According to ωB97X-D3(BJ), gaseous MnCp(C2H4)(CO)2⁻ (doublet, in loosely held pieces, anion of: dicarbonyl(cyclopentadienyl)(ethylene)manganese) has a smallest Mn–C separation of 1.761 Å.

At the ωB97X-D3(BJ) level, gaseous MnCp(CO)(N2)⁺ (sextet, cation of: carbonyl(cyclopentadienyl)(dinitrogen)manganese) (remark: a ground state's spin is unsure) shows a shortest center-to-ligand Mn-C distance of 2.261 Å, a longest Mn–C distance from the central atom to a ligand of 2.297 Å, a r(Mn-N) (center to ligand) of 2.421 Å, an angle at Mn between C and the center of the Cp ring of 147 deg, a C-Mn-N bond angle of 90 deg and a ∠(Cp_cent–Mn–N) of 123 deg.